Simulation summary

| Formula | Symmetry | Functional | Result |
|---|---|---|---|
| Ba4AuBi2As2 | C2/m | r²SCAN+rVV10 | principal component of the electric field gradient at the barium site 8.61 ×10²¹ V/m²; Ba-site field-gradient asymmetry parameter 0.65; magnitude of CQ(Ba) 49.1 MHz; highest-frequency Ba NQR line 26.2 MHz; principal component of the electric field gradient at the bismuth site 84.1 ×10²¹ V/m²; Bi-site field-gradient asymmetry parameter 0.95 |
| LaRu2Al10 | Cmcm | r2SCAN | principal component of the electric field gradient at the lanthanum site -0.79 ×10²¹ V/m²; La-site field-gradient asymmetry parameter 0.40; magnitude of CQ(La) 3.92 MHz; highest-frequency La NQR line 0.827 MHz; principal component of the electric field gradient at the ruthenium site 2.75 ×10²¹ V/m²; Ru-site field-gradient asymmetry parameter 0.48 |
| ordered SnTe0.25S0.75 | Pmn21 | r²SCAN+rVV10 | principal component of the electric field gradient at the tellurium site -5.47 ×10²¹ V/m²; Te-site field-gradient asymmetry parameter 0.22 |
| Mg2In5Bi5 | C2/m | r²SCAN+rVV10 | principal component of the electric field gradient at the magnesium site 0.70 ×10²¹ V/m²; Mg-site field-gradient asymmetry parameter 0.62; magnitude of CQ(Mg) 3.37 MHz; highest-frequency Mg NQR line 0.948 MHz |
| MnUO4 | Imma | r²SCAN+U | principal component of the electric field gradient at the manganese site -4.44 ×10²¹ V/m²; Mn-site field-gradient asymmetry parameter 0.77; magnitude of CQ(Mn) 35.4 MHz; highest-frequency Mn NQR line 9.73 MHz |
| HoNiGa2 | Cmcm | r2SCAN | principal component of the electric field gradient at the nickel site 3.26 ×10²¹ V/m²; Ni-site field-gradient asymmetry parameter 0.57; magnitude of CQ(Ni) 12.8 MHz; highest-frequency Ni NQR line 6.71 MHz; principal component of the electric field gradient at the gallium site 6.36 ×10²¹ V/m²; Ga-site field-gradient asymmetry parameter 0.08 |
| PbSnCl6 | R-3 | r²SCAN+rVV10 | principal component of the electric field gradient at the lead site 0.27 ×10²¹ V/m²; Pb-site field-gradient asymmetry parameter 0.00; principal component of the electric field gradient at the tin site 0.087 ×10²¹ V/m²; Sn-site field-gradient asymmetry parameter 0.00; principal component of the electric field gradient at the chlorine site 17.8 ×10²¹ V/m²; Cl-site field-gradient asymmetry parameter 0.35 |
| Ba4AlBi4 | P42/nmc | r²SCAN+rVV10 | principal component of the electric field gradient at the barium site -3.31 ×10²¹ V/m²; Ba-site field-gradient asymmetry parameter 0.82; magnitude of CQ(Ba) 18.9 MHz; highest-frequency Ba NQR line 10.4 MHz; principal component of the electric field gradient at the aluminum site 0.27 ×10²¹ V/m²; Al-site field-gradient asymmetry parameter 0.00 |
| Pb2ReF8 | P-1 | r²SCAN+rVV10 | principal component of the electric field gradient at the lead site -20.5 ×10²¹ V/m²; Pb-site field-gradient asymmetry parameter 0.72; principal component of the electric field gradient at the rhenium site -7.11 ×10²¹ V/m²; Re-site field-gradient asymmetry parameter 0.19; magnitude of CQ(Re) 334 MHz; highest-frequency Re NQR line 99.4 MHz |
| PuTiO5 | C2/m | r²SCAN+U | principal component of the electric field gradient at the titanium site 13.5 ×10²¹ V/m²; Ti-site field-gradient asymmetry parameter 0.53; magnitude of CQ(Ti) 80.7 MHz; highest-frequency Ti NQR line 16.8 MHz |
| Ta5Rh4Pd | P4/mmm | r2SCAN | principal component of the electric field gradient at the palladium site -4.69 ×10²¹ V/m²; Pd-site field-gradient asymmetry parameter 0.00; magnitude of CQ(Pd) 74.8 MHz; highest-frequency Pd NQR line 22.4 MHz |
| CaRu2Zn2B | P4/mmm | r2SCAN | principal component of the electric field gradient at the boron site 1.89 ×10²¹ V/m²; B-site field-gradient asymmetry parameter 0.00; magnitude of CQ(B) 1.85 MHz; highest-frequency B NQR line 0.926 MHz |
| MgFeRh4Zn2 | P4/mmm | r2SCAN | principal component of the electric field gradient at the rhodium site -2.11 ×10²¹ V/m²; Rh-site field-gradient asymmetry parameter 0.66 |
| K2Mn2CrO6 | C2 | r²SCAN+U | principal component of the electric field gradient at the chromium site 2.32 ×10²¹ V/m²; Cr-site field-gradient asymmetry parameter 0.58; magnitude of CQ(Cr) 8.40 MHz; highest-frequency Cr NQR line 4.43 MHz |
| C12H14FeN4O6 | P-1 | r²SCAN+rVV10 | principal component of the electric field gradient at the iron site 14.9 ×10²¹ V/m²; Fe-site field-gradient asymmetry parameter 0.45 |
| LiInPaCl6 | P-31c | r²SCAN+rVV10 | principal component of the electric field gradient at the lithium site -0.015 ×10²¹ V/m²; Li-site field-gradient asymmetry parameter 0.00; magnitude of CQ(Li) 0.014 MHz; highest-frequency Li NQR line 0.007 MHz; principal component of the electric field gradient at the indium site -0.89 ×10²¹ V/m²; In-site field-gradient asymmetry parameter 0.00 |